First-principles data

At the PBEsol (partly with r²SCAN force constants) + T-matrix and Boltzmann transport level, a Zn interstitial defect (Znᵢ) in hexagonal gallium nitride (N_defect = 1E+20 cm-3, zero defect charge) (remark: the same calculation in r2SCAN missed its lab check) shows a mean phonon-defect scattering rate from the force-constant change alone (1 THz) of 0.085 ns⁻¹, a mean phonon-defect scattering rate from the force-constant change alone (1.5 THz) of 0.49 ns⁻¹, a mean phonon-defect scattering rate from the force-constant change alone (2 THz) of 2.0 ns⁻¹, a mean phonon-defect scattering rate from the force-constant change alone (3 THz) of 31 ns⁻¹, a mean phonon-defect scattering rate from the force-constant change alone (4 THz) of 110 ns⁻¹ and a mean phonon-defect scattering rate from the force-constant change alone (6 THz) of 99 ns⁻¹. At the r²SCAN + T-matrix and Boltzmann transport level, a Na substitutional on In (NaIn) in rhombohedral indium gallium zinc oxide in R3m (ordered model, charge q = 0, n_def = 1×10²⁰ cm⁻³) (remark: this method missed its lab check; the real, disordered material conducts heat much less well) shows a mean phonon-defect scattering rate from the force-constant change alone (0.5 THz) of 0.16 ns⁻¹, a mean phonon-defect scattering rate from the force-constant change alone (1 THz) of 3.0 ns⁻¹, a mean phonon-defect scattering rate from the force-constant change alone (1.5 THz) of 22 ns⁻¹, a mean phonon-defect scattering rate from the force-constant change alone (2 THz) of 98 ns⁻¹, a mean phonon-defect scattering rate from the force-constant change alone (3 THz) of 100 ns⁻¹ and a mean phonon-defect scattering rate from the force-constant change alone (4 THz) of 120 ns⁻¹. According to PBEsol (partly with r²SCAN force constants) + T-matrix and Boltzmann transport, a C interstitial defect (Cᵢ) in beta-gallium oxide in C2/m (q = +4, defect density 1×10²⁰ cm⁻³, without phonon-carrier scattering) (remark: the same calculation in r2SCAN missed its lab check on dopants that give free carriers; the defect's scattering is probably a little low; rough, as a distortion around the defect is nearly unstable) has a mean phonon-defect scattering rate from the force-constant change alone (1.5 THz) of 110 ns⁻¹, a mean phonon-defect scattering rate from the force-constant change alone (2 THz) of 150 ns⁻¹, a mean phonon-defect scattering rate from the force-constant change alone (3 THz) of 230 ns⁻¹, a mean phonon-defect scattering rate from the force-constant change alone (4 THz) of 190 ns⁻¹ and a mean phonon-defect scattering rate from the force-constant change alone (6 THz) of 220 ns⁻¹.